First-principles data

| formula | case | functional | remark | ΔE_rxn [eV] |
|---|---|---|---|---|
| a Ge dangling bond (backed by two Si and one Ge) near the interface of SiO2 on relaxed Si0.5Ge0.5(001) | 0.9 Å into the Si0.5Ge0.5 from interface 1, total charge 0, reaction: Ge• + HCl → Ge-Cl + H | r2SCAN | one path at one site in one model; the released atom ends up bonded, not free; an end point may not be fully relaxed; the path dips below its start; the path dips below its end; the products have a lower arrangement; not checked against measurements | -0.35 |